* Li4WO5 (P-1), Mg on Li's site, site 1a at 0 0 0: r2SCAN with HSE06 band edges (remark: further charges may be stable) FWHM at room temperature of the luminescence from hole capture by a centre of charge 0 0.74 eV
* CuAlTeS (Cc), S on Te's site: r2SCAN with HSE06 band edges FWHM at room temperature of the luminescence from hole capture by a centre of charge -2 0.33 eV
* trigonal Mg2TeSe (P3m1), missing Te atom (v_{Te}): r2SCAN+rVV10 with HSE06 band edges (remark: further charges may be stable) free-to-bound emission linewidth at room temperature (electron capture in charge state +1) 0.51 eV
* paralaurionite (Pb(OH)Cl), N at the O position (N_{O}): r2SCAN+rVV10 with HSE06 band edges free-to-bound emission linewidth at room temperature (electron capture in charge state 0) 0.49 eV